Simulation summary

r2SCAN run on CdGa2O4 (space group No. 160) finished: average volume per atom = 11 A^3/atom
LDA run on TaPt6Sn (space group P4/mmm) finished: computed E_gap = 0.0 eV
DD-RSH-CAM run on MgHg2ZnTe4 (space group No. 115), +1% [001] uniaxial strain finished: computed E_gap = 1.3 eV
PBEsol run on RaBi2O6 (space group P-31m), on the lattice of RaSb2O6 finished: harmonic mean of the directional hole effective masses = 2.035 m_0